Formula & Symmetry & Theory & Valence split off energy [eV] & Valence spin splitting [meV] & Valence spin splitting coefficient α [eV Å] & Conduction spin splitting [meV] & Conduction spin splitting coefficient α [eV Å] \\
\hline
ordered Cs0.5Rb0.5GaH4 & R-3m & r2SCAN + spin-orbit coupling & 0.087 & 0.00 & 0.00 & 0.00 & 0.00 \\
Na2Ca3CeSe6 & C2/m & r2SCAN + spin-orbit coupling & 0.28 & 0.00 & 0.00 & 0.00 & 0.00 \\